Calculated properties

Calculations on the (001) surface of AgTe5 (space group Cmcm) with r2SCAN+rVV10 yield a work function of 5.05 eV.
Calculations on the (112) surface of NbPdSi (space group Pnma) with DFT (r2SCAN) yield a work function of 4.70 eV.
Calculations on a (103)-oriented surface of orthorhombic ThWSi2 (space group Pnma, orthorhombic) with DFT (LDA) yield a work function of 4.11 eV.
With r2SCAN+rVV10, we obtain for a (21-32)-oriented surface of hexagonal Sc5CuIn3 (space group P63/mcm, hexagonal) a work function of 3.60 eV.
With DFT (r2SCAN), we obtain for a (20-1)-oriented surface of monoclinic Sc2Zr (space group C2/m, monoclinic) a work function of 3.89 eV.
Calculations on the (112) surface of BaMg11 (space group I41/amd) with DFT (r2SCAN) yield a work function of 3.48 eV.
With DFT (r2SCAN), we obtain for a (0001)-oriented surface of rhombohedral La4ZrN4 (space group R-3m, rhombohedral) a work function of 3.67 eV.
Calculations on the (201) surface of Ti4N (space group Cmmm) with r2SCAN+rVV10 yield a work function of 4.35 eV.
With DFT-PBEsol, we obtain for a (0001)-oriented surface of hexagonal Y3In (space group P63/mmc, hexagonal) a work function of 3.53 eV.
Calculations on the (100) surface of FeB-type YPt (space group Pnma) with DFT (r2SCAN) yield a work function of 2.47 eV.
With DFT (r2SCAN), we obtain for a (150)-oriented surface of orthorhombic HoNiGa4 (space group Cmcm, orthorhombic) (non-spin-polarized) a work function of 4.19 eV.
With DFT (r2SCAN), we obtain for a (010)-oriented surface of orthorhombic HoGa (space group Cmcm, orthorhombic) a work function of 3.00 eV.
Calculations on the (10-12) surface of Ti5Si3B (space group P63/mcm) with DFT (r2SCAN) yield a work function of 4.07 eV.
With DFT (r2SCAN), we obtain for the (111) surface of AuGa2 (space group Fm-3m) a work function of 4.37 eV.
With DFT (r2SCAN), we obtain for a (100)-oriented surface of L10 FePt a work function of 4.51 eV.
Calculations on a (110)-oriented surface of cubic Ta2CrRe (space group Fm-3m, cubic) (non-spin-polarized) with DFT (r2SCAN) yield a work function of 4.71 eV.